Q: What does rVV10 give for As2OSe2 [#12] (remark: without LO-TO splitting)?
A: The highest zone-center phonon frequency is 580 cm⁻¹.

Q: What does PET-OMAD-S (machine-learned potential) give for monoclinic aluminum orthoniobate [#12] (remark: without LO-TO splitting)?
A: The highest zone-center phonon frequency is 913 cm⁻¹.